DFT results

compound  space group  case  functional  remark  result  experimental value
LaN  Fm-3m, #225  in the unit cell of InN  WC  -  N(E_F) 0.423 states/eV per atom; mean Fermi velocity ⟨v_F⟩ 7.025 10⁵ m/s  -
ordered Ba0.5Sr0.5TaO3  P4/mmm, #123  [100] axis strained uniaxially by -0.8%  PBEsol  doubtful: the k-mesh, or the interpolation on it, may be too coarse  N(E_F) 0.242 states/eV per atom  -
bcc Fe  -  -  PBE  -  N(E_F) 1.031 states/eV per atom; mean Fermi velocity ⟨v_F⟩ 3.829 10⁵ m/s; spin polarization near the Fermi level 47.07 %; max. atomic spin moment m_s 2.290 Bohr magnetons  ordered moment = 2.2 μB (for Fe, polarized neutron diffraction)
B1 HfC  -  -  r2SCAN  -  N(E_F) 0.122 states/eV per atom  -